{"formula": "Ba10CaLa", "sg": "I4/mmm", "case": "-2% biaxial strain in the (100) plane", "xc": "r²SCAN", "density of states within about 0.4 eV of the Fermi level [states/eV per atom]": 1.417, "energy relative to the unstrained cell [meV/atom]": 3.390, "mean in-plane stress, positive in tension [GPa]": -0.475}
{"formula": "MnOs2Al3", "sg": "Cmmm", "xc": "DFT-LDA", "density of states within about 0.4 eV of the Fermi level [states/eV per atom]": 0.631, "largest spin moment on one atom [μB]": 2.696}